CaSnSiO5 [C2/c] by r²SCAN+rVV10, calibrated => δ$_{IS}$(¹¹⁹Sn) 0.00 mm/s